Simulation summary

atomic H adsorbed on Ir(111) precovered with 2.5 (Cp) per nm² (1.61 nm² cell) was studied in r²SCAN+rVV10//rev-vdW-DF2 (remark: the same calculation in rev-vdW-DF2 missed its lab check on clean surfaces), where its H2(g)-referenced formation energy equals -0.59 eV.